Calculated properties

Q: What does rev-vdW-DF2 give for a bilayer of boron phosphide on WSSe (S-W-Se from the bottom) sliding from AbA Bc to AbA Ca stacking (stacking listed bottom to top, anions in uppercase, layers strained to a common in-plane lattice constant) (remark: not checked against measurements)?
A: The lattice constant is 3.221 Å.

Task: estimate the rev-vdW-DF2 result for the reaction AlH3Cl* → AlH3* + Cl* on Al/Ru-terminated RuAl(110) (remark: this method missed its lab check; the saddle is mainly another motion than the bond's breaking).
Answer: activation barrier from the adsorbed reactant 0.15 eV

Task: estimate the r2SCAN result for a regular Si-Si bond with added H and NH2 near the interface of nitrided SiO2 on Si(001) (distance from interface 1 into the Si: 1.2 Å) (remark: one site in one model; a lower structure may be missing; not checked against measurements).
Answer: binding energy (positive if bound) relative to a free H atom and a free NH2 radical (charge 0 before and after) 4.79 eV, binding energy (positive if bound) relative to a free H atom and a free NH2 radical (Fermi level at the VBM of Si) 4.79 eV, binding energy (positive if bound) relative to a free H atom and a free NH2 radical (Fermi level at mid-gap of Si) 4.79 eV and binding energy (positive if bound) relative to a free H atom and a free NH2 radical (Fermi level at the CBM of Si) 4.79 eV

Task: estimate the binary-encounter-Bethe (BEB) theory on G0W0 levels//ωB97X-D3(BJ) result for gaseous SiH(OMe)3 (name: trimethoxysilane) (remark: not checked against measurements).
Answer: total electron-impact ionization cross section at 12 eV 0.213 Å², total electron-impact ionization cross section at 15 eV 1.53 Å², total electron-impact ionization cross section at 20 eV 5.01 Å², total electron-impact ionization cross section at 30 eV 10.6 Å², total electron-impact ionization cross section at 50 eV 15.7 Å² and total electron-impact ionization cross section at 70 eV 17.0 Å²

Task: estimate the r2SCAN result for an O atom (bonded to 2 Ga and 1 Zn; 2.64 Å from the defect) at an O vacancy holding one H (charge -1; as H on metal; the missing O was bonded to 1 In, 1 Ga and 2 Zn; nearest metals Ga at 1.8 Å, Zn at 1.8 Å, In at 2.4 Å, Zn at 2.4 Å and Ga at 2.6 Å) in amorphous In-Ga-Zn oxide (In:Ga:Zn = 3:2:1) (remark: not checked against measurements; a learned potential made the glass; it may ionize in a larger cell; metals trap two of the electrons, and in HSE06 such forms are almost never as stable as charge +1; without the cell's charged background, about 0.2 eV higher per unit of positive charge; with the core hole its sign may differ).
Answer: initial-state O 1s binding-energy shift (relative to its element's mean in the defect-free film) -0.26 eV and initial-state O 1s binding-energy shift (relative to the same atom without the defect) -0.32 eV

Task: estimate the r²SCAN+rVV10 on rescaled rev-vdW-DF2 geometries result for Sc in place of one Ir atom 4.6 Å below the stepped Ir(211) surface (remark: the same calculation in rev-vdW-DF2 missed its lab check on pure metals).
Answer: substitution energy (Sc taken from solid Sc, Ir returned to solid Ir) -2.09 eV

Task: estimate the RPBE//r²SCAN+rVV10 result for the ligand transfer Cl* + Zn(C2H5)2 → C2H5* + ZnCl(C2H5), which hands C2H5 to a top Zn atom (originally bonded to 4 Cl) on δ-phase ZnCl2(100) (1.82 nm² surface cell) (remark: not checked against measurements).
Answer: adsorption energy before reaction (negative if bound) 0.48 eV, reaction energy (from the separated reactants to the separated products) 0.56 eV, reaction energy (from the separated reactants to the adsorbed products, before desorption) 1.19 eV, desorption energy of the gaseous product -0.63 eV and reaction energy (from the separated reactants to the separated products, in the surface's lowest form found) 0.47 eV

Task: estimate the rev-vdW-DF2 result for an ordered monolayer of the thiol C10H5F17S (R-SH → RS* + H*, R = 1H,1H,2H,2H-perfluorodecyl, H* on a surface anion) on unfunctionalized MgO(100) (2.84 molecules/nm², 1 per cell) (remark: this kind of calculation missed its lab check; such tilts were far too large; protons moved, so the layer isn't quite the equation's product).
Answer: tilt of the tails from the surface normal 44 degrees

Task: estimate the HSE06 on r²SCAN geometries result for the recoil ejection of HfF2 from the surface of monoclinic HfO2(-111), initially bare, with O replaced by 2 F at 10.7 per nm² (HfF2 recoiling as a unit along the outward normal, bound to the surface by 4 Hf–F bonds, its Hf initially 1.63 Å below the uppermost atom, 1.31 nm² supercell at 0 K) (remark: not checked against measurements).
Answer: frozen-atom removal energy (to take neutral HfF2 far away with every atom frozen) 16.30 eV

Q: What does PBEsol ΔSCF on r²SCAN+rVV10 geometries give for an O atom (bonded to C, and to Zr of the surface) of intact adsorbed tBuCOOH on OH-terminated m-ZrO2(-111) (4.5 bridging OH nm⁻²) (adsorbate coverage of 0.75 per nm²) (remark: not checked against measurements; at best metastable, as a reacted form is lower)?
A: The core-level O 1s binding-energy shift (relative to O bonded to C in gaseous tBuCOOH) is -0.76 eV.

Q: What does r²SCAN on r²SCAN+rVV10 geometries give for a C atom (in a molecule with no bond to the surface; bonded to 4 C) of intact adsorbed dicobalt hexacarbonyl tert-butylacetylene on (101)-oriented α-cristobalite SiO2 with a single-silanol surface concentration of 4.9 × 10¹⁴ cm⁻² (adsorbate coverage of 0.61 per nm²)?
A: The Bader charge of C (ground state) is 0.14 e, the Bader charge of C (with the core hole, counting its charge) is -0.99 e and the adsorbate's gain of Bader electrons with the core hole (which overstates the charge transfer) is 0.04.

Task: estimate the HSE06-D3(BJ)//r²SCAN+rVV10 result for the reaction O-H* + O-AlEt2* → (O)2AlEt* + C2H6 (later ligand exchange; following O-H* + AlEt3 → O-AlEt2* + C2H6; the grafted Al is bonded to one O and one OH of the surface) on hydroxyl-covered (0001) face of hexagonal La2O3 with an areal density of 10.0 OH nm⁻² (1.20 nm² surface cell) (remark: r2SCAN+rVV10 missed its lab check on barriers; may be largely strain; other bonds change too).
Answer: activation barrier 1.10 eV and reverse barrier (from the adsorbed products) 1.93 eV

Q: What does CCSD(T)//ωB97X-D3(BJ) give for the gas-phase dissociative electron attachment e⁻ + Se(OH)(OtBu) → Se(OtBu)⁻ + OH (remark: not checked against measurements)?
A: The thermochemical threshold energy at 0 K is 1.06 eV.

Q: What does r²SCAN with semicore states give for an O atom (bonded to 1 In, 1 Ga and 2 Zn at 1.85 to 2.28 Å) in amorphous multicomponent oxide with In, Ga and Zn cations in a mole ratio of 1:3:6 (defect-free quenched configuration #5) (remark: such values missed their lab check; a learned potential made the glass; the sign means little, as η is near 1)?
A: The quadrupole coupling C_Q of ¹⁷O is -2.95 MHz.

Q: What does PBEsol ΔSCF on HSE06 geometries give for an O atom (bonded to 2 Si at 1.59 to 1.66 Å with an angle of 149°; 2.7 Å from the defect's centre; 0.7 Å into the amorphous Si4O5N2 from the interface) at a regular Si-Si bond with added F (charge -1; 1.0 Å into the Si from the interface) in a stack of Si4O5N2 on Si(001) (remark: atoms' shifts narrowly missed their lab check; one small model of the interface; atoms move off their sites; a bond of the stack has broken)?
A: The core-level O 1s binding-energy shift (relative to the mean line inside the amorphous Si4O5N2 without the defect) is -1.62 eV, the initial-state part of the O 1s shift (relative to the mean line inside the amorphous Si4O5N2 without the defect) is -1.04 eV and the final-state (screening) part of the O 1s shift (relative to the mean line inside the amorphous Si4O5N2 without the defect) is -0.58 eV.

Task: estimate the HSE06 result for two Cl-for-S substitutions on adjacent sites of one S plane in free-standing 2H-phase monolayer MoS2 (remark: such sites, shapes and spins missed their lab check).
Answer: net spin moment (charge +2) 0.0 μB, net spin moment (charge +1) 1 μB and net spin moment (charge 0) 2 μB

Task: estimate the RPBE//r²SCAN+rVV10 result for the reaction ZrBr4* → Zr vacancy + ZrBr4(g) at a top Zr atom (originally bonded to 6 F) on β-ZrF4 (-111) surface (1.80 nm² surface cell) (remark: not checked against measurements; a state may be metastable).
Answer: desorption energy of the etch product -1.85 eV

Q: What does rev-vdW-DF2 give for substitutional In at the Si site 0.7 Å below the Si/Ti-terminated TiSi(210) surface (lattice parameters b < c < a, In relaxed off-site) (remark: this method missed its lab check on pure metals)?
A: The substitution energy (In taken from gaseous InH3 minus 3/2 H2, Si returned to solid Si) is -0.58 eV and the segregation energy (from the like site 5.0 Å deep, negative if this site is favored) is -0.74 eV.

Task: estimate the r2SCAN result for rhodium at the indium position in InAlP2 (P-4m2).
Answer: distance from the Rh atom to its nearest neighbour, P (charge +2) 2.29 Å, displacement of the Rh atom from the lattice site (charge +2) 0.02 Å, distance from the Rh atom to its nearest neighbour, P (charge +1) 2.32 Å and displacement of the Rh atom from the lattice site (charge +1) 0.01 Å

Task: estimate the PBEsol result for P diffusion along the coherent interface of Rh(111) with Ru(0001) (heterointerface cell of 1:1 surface cells at 0°, Ru lattice strained to fit by -0.6% and -0.6%) (remark: the same calculation in r2SCAN missed its lab check; an idealized interface).
Answer: segregation energy from its most stable site in bulk Rh (negative if bound) -0.01 eV

Q: What does DLPNO-CCSD(T)/CBS//B3LYP-D4 plus ωB97M-V/SMD solvation give for the HF-induced splitting of the Si–N bond in a water-solvated silicon nitride cluster (SiF3-NHSiH3) (4 added explicit waters, c(etchant) = 1 mol/L, along the associative path) (remark: this method missed its lab check; the change with temperature is unreliable; ωB97M-V's Si-N barriers are far below those from measured etch rates)?
A: The log10 of the Eyring rate per bond in s⁻¹ (80 °C, 1 mol/L of etchant) is 5.9.

Task: estimate the r²SCAN on r²SCAN+rVV10 geometries result for one triplet O2 molecule in glassy Al3O3N (at the migration bottleneck of one glass model, centred 1.08 Å from the nearest atom before gas insertion, tightest contact 2.01 Å from guest O to host Al) (remark: not checked against measurements; a learned potential made the glass; bonds of the glass change; the search can miss sites where the gas takes an electron or reacts; for the intact gas, which may also react with the glass; the gas is partly an ion, which semilocal DFT favours; some of the gas's spin passes to the glass; the barrier is only a lower bound for its path).
Answer: barrier to permeation (highest point of the easiest path through the glass, relative to the free gas) 3.86 eV and barrier to diffusion (highest point of the easiest path through the glass, relative to the lowest site) 1.77 eV

Q: What does r²SCAN on r²SCAN+rVV10 geometries give for a freestanding MgO thin film with (100) surfaces and 7 cation layers derived from the Fm-3m rocksalt structure (unterminated 3×3 slab cell, 79 Å², 1 Be replacing Mg, dopants in the middle of the slab) (remark: not checked against measurements)?
A: The solution energy (taking up wurtzite BeO and giving off rock-salt MgO) is 1.744 eV per Be and the magnitude of the change on doping in the vacuum-level step is 0.32 eV.

Q: What does RPBE//r²SCAN+rVV10 give for the etch step (*Ge)(*GeH)2GeF + HF(g) + H2O(g) → (*GeH)2GeF2 + *GeH + H2O(g) (HF breaking the Ge-Ge back bond, with H2O as the proton's relay) on slab of Ge(110) whose top-layer atoms are each capped with one H (1.36 nm² surface cell) (remark: not checked against measurements)?
A: The co-adsorption energy of both molecules before reaction (negative if bound) is -0.47 eV, the reaction energy (from the separated reactants to the separated products) is 0.17 eV, the reaction energy (from the separated reactants to the adsorbed products, before desorption) is 0.60 eV and the desorption energy of the gaseous product is -0.42 eV.

Task: estimate the PW6B95-D3(BJ)//ωB97X-D3(BJ) result for the precursor complex in the gas-phase ligand metathesis of SnH2Cl2 with BH3 giving SnH3Cl and BH2Cl (multiplicity = 1) (remark: not checked against measurements).
Answer: enthalpy at 298 K relative to the separated reactants -60.8 kJ/mol

Q: What does r²SCAN ΔSCF give for an In atom (neighbours O at 2.08, 2.11, 2.16, 2.40 and 2.60 Å; H at 1.80 Å; nearest metal Zn at 3.05 Å; 1.8 Å from the defect) at interstitial H (charge -1; as H on metal; nearest metals In at 1.8 Å, Zn at 1.9 Å, Ga at 2.3 Å, In at 2.6 Å and In at 3.5 Å) in amorphous multicomponent oxide with In, Ga and Zn cations in a mole ratio of 2:3:1 (remark: not checked against measurements; a learned potential made the glass; usually not the lowest form at this charge; includes a lasting rearrangement of the glass; without the cell's charged background, about 0.2 eV higher per unit of positive charge)?
A: The core-level In 3d binding-energy shift (relative to its element's mean in the defect-free film) is 0.13 eV.

Q: What does rev-vdW-DF2 give for the reaction CO* → C* + O* on Si-terminated NbSi2(10-12) precovered with 11.7 O per nm² (surface cell area 1.53 nm²) (remark: not checked against measurements; the surface itself rearranges; the layer rearranges into a higher form than its reference, and a lower one may exist; the layer has a lower arrangement that the search missed; may include a further rebuilding of the surface)?
A: The reaction energy (each species adsorbed separately) is -0.85 eV.

Task: estimate the HSE06-D3(BJ) on r²SCAN+rVV10 geometries result for a single C atom interacting with a perfect free-standing monolayer of 1H-MoS2 (remark: r2SCAN+rVV10 missed the one such barrier measured; bonds of the sheet break open; only between two bound sites, not for getting free; a lower state that displaces an atom of the sheet isn't counted; partly strain, at r2SCAN+rVV10's lattice constant).
Answer: barrier to pass through the sheet from its deepest site 1.27 eV

Task: estimate the PBEsol result for the band of the skeletal bend at Mo bonded to Cl and three O (one mode per cell) at the reacting site after the step O-H* + MoO2Cl2 → O-MoO2Cl* + HCl on Si0.5Ge0.5(100) surface with OH on the dimer Si and H on the dimer Ge, in a zigzag pattern along each row (cell area 1.2 nm²) (remark: one random arrangement of the alloy; the product may have lower forms).
Answer: harmonic wavenumber 325 cm-1

Task: estimate the r²SCAN ΔSCF on r²SCAN+rVV10 geometries result for a C atom (bonded to H and 2 C; one of 3 alike) of intact adsorbed pyridine on clean (110)-oriented GaAs surface (adsorbate coverage of 0.74 per nm²) (remark: not checked against measurements; less sure, as electrons probably drifted into a level that the hole pulls down).
Answer: core-level C 1s binding-energy shift (relative to C bonded to H and 2 C in gaseous pyridine, a mean over 3 such atoms) -0.44 eV and final-state (screening) part of the C 1s shift (relative to C bonded to H and 2 C in gaseous pyridine, a mean over 3 such atoms) -1.83 eV

Task: estimate the PBEsol on r²SCAN geometries result for substitutional Zr on the W site in amorphous W36Si14N50 (sample mean, one value per site) (remark: not checked against measurements; a learned potential made the glass; sites were chosen for an easy hop of the host's atom).
Answer: barrier to hop into a neighbouring W vacancy 1.35 eV

Q: What does rev-vdW-DF2 give for the band of the antisymmetric Si-C stretch of CH3 bonded to Ru and Si (one mode per cell) at the reacting site before the step SiMe3* → SiMe2* + Me* (earlier: SiMe3(NMe2) dissociates at its bond to NMe2) on Ru(0001) (clean) (cell area 1.0 nm²) (remark: such values missed their lab check in r2SCAN+rVV10)?
A: The harmonic wavenumber is 599 cm-1.